First-principles data

crystal, symmetry, system, theory, remark, result
AuSbAs, "P3m1, No. 156", -, rev-vdW-DF2, doubtful, avg. Fermi velocity vF 9.030 10⁵ m/s
CrB-type ZrAl, Cmcm, -, HSE06, doubtful, avg. Fermi velocity vF 5.577 10⁵ m/s
Sc2TeS, R3m, -, HSE06, -, avg. Fermi velocity vF 3.387 10⁵ m/s; G_VRH 57.07 GPa; VRH-averaged elastic modulus E 140.9 GPa; C11 152.3 GPa; C12 44.73 GPa; C13 58.17 GPa
L12 VPt₃, -, +1% uniaxial strain along [111], LAK, doubtful, avg. Fermi velocity vF 3.131 10⁵ m/s
VIr₂Ga, "Fm-3m, No. 225", -, r²SCAN, -, avg. Fermi velocity vF 1.546 10⁵ m/s; near-EF spin polarization 93.16 %; largest single-site spin moment (m_max) 1.654 Bohr magnetons
NiAs-type VP, P63/mmc, started as NiAs type, LDA, doubtful, avg. Fermi velocity vF 2.438 10⁵ m/s
CuAg₃, "Pm-3m, No. 221", on the lattice of PdAg3, HSE06, doubtful, avg. Fermi velocity vF 10.60 10⁵ m/s
NiAs-type ScTe, P63/mmc, +2% uniaxial strain along [1-100], v2-sregTM, doubtful, avg. Fermi velocity vF 2.781 10⁵ m/s
W2IrPt, Cmmm, -, HSE06, doubtful, avg. Fermi velocity vF 6.354 10⁵ m/s
Nb2C, P-3m1, -, LDA, doubtful, avg. Fermi velocity vF 2.788 10⁵ m/s
HgBiP, "P3m1, No. 156", -, LDA (VWN), doubtful, avg. Fermi velocity vF 8.299 10⁵ m/s
InGe, Fd-3m, -, PBEsol+SOC, doubtful, avg. Fermi velocity vF 9.988 10⁵ m/s
LiCu₃, "Pmm2, No. 25", on the lattice of PdCu3, revTPSS, doubtful, avg. Fermi velocity vF 8.427 10⁵ m/s
Ca₃Al, "P4/mmm, No. 123", on the lattice of Ca3Mg, LDA, -, avg. Fermi velocity vF 2.349 10⁵ m/s
CaRuAs, P-6m2, -, PBEsol+SOC, doubtful, avg. Fermi velocity vF 3.376 10⁵ m/s
RhGa₃, "Pm-3m, No. 221", -, PBEsol, doubtful, avg. Fermi velocity vF 4.233 10⁵ m/s
AgAl3, Pmmm, -, SG4, doubtful, avg. Fermi velocity vF 11.42 10⁵ m/s
AgCuSn, I4mm, -, LDA, doubtful, avg. Fermi velocity vF 10.73 10⁵ m/s
MgSc₂Ir, "P4/mmm, No. 123", on the lattice of MgSc2Ni, SCAN+rVV10, doubtful, avg. Fermi velocity vF 2.781 10⁵ m/s
Sc₂PtAg, "P4/mmm, No. 123", -, LDA, -, avg. Fermi velocity vF 4.856 10⁵ m/s
TiZnIn₂, "P4/mmm, No. 123", on the lattice of ScZnIn2, LDA, doubtful, avg. Fermi velocity vF 4.875 10⁵ m/s
Nb2MnRu, Fm-3m, -, r²SCAN, -, avg. Fermi velocity vF 3.619 10⁵ m/s
Pd₃Zn, "Pm-3m, No. 221", -, HSE06, -, avg. Fermi velocity vF 4.457 10⁵ m/s
MgMoRh₂, "P4/mmm, No. 123", -, BLYP, doubtful, avg. Fermi velocity vF 4.811 10⁵ m/s
TiPtNiZn, "I-4m2, No. 119", -2.25% uniaxial strain along [100], MGGAC, -, avg. Fermi velocity vF 1.694 10⁵ m/s
AgPdZn₂, "P4/mmm, No. 123", -, LDA (VWN)+SOC, doubtful, avg. Fermi velocity vF 9.426 10⁵ m/s
SrMg2La, P4/mmm, -, PBEsol, doubtful, avg. Fermi velocity vF 2.729 10⁵ m/s
CaSn₂As, "P4/mmm, No. 123", -, LAK, doubtful, avg. Fermi velocity vF 8.444 10⁵ m/s
Y2CuNi, P4/mmm, -, r²SCAN, doubtful, avg. Fermi velocity vF 5.490 10⁵ m/s
PdNi₂Sn, "P4/mmm, No. 123", -, HSE06, -, avg. Fermi velocity vF 2.397 10⁵ m/s; G_VRH 73.06 GPa; VRH-averaged elastic modulus E 192.2 GPa; C11 252.6 GPa; C12 137.3 GPa; C13 136.7 GPa
Ta₂WTi, "Fm-3m, No. 225", on the lattice of Ta2WRu, PBEsol, doubtful, avg. Fermi velocity vF 4.995 10⁵ m/s
TaCu₂Al, "P4/mmm, No. 123", on the lattice of TaRh2Al, r2SCAN+rVV10, doubtful, avg. Fermi velocity vF 6.371 10⁵ m/s